[PBEsol] EuAgCuGe₂ [F222]: bulk modulus = 87 GPa
[HSE06] SrPb₂O₂Cl₂ [C2/m], neutral lead-on-strontium antisite defect, relative to the pure elements, supercell of 28 atoms (remark: doubtful: it includes the strain energy of another functional's geometry): defect formation energy = 4.22 eV
[HSE06] YCu₄ [I4/mmm], (0 0 1) surface, film 8.9 angstroms in thickness (remark: doubtful: it includes the strain energy of another functional's geometry): surface energy = 1.17 J/m²
[PBEsol] Au₄Cu₄Ge [I4/mmm], (0 0 1) surface, film 3.8 angstroms in thickness: calculated band gap = 0.00 eV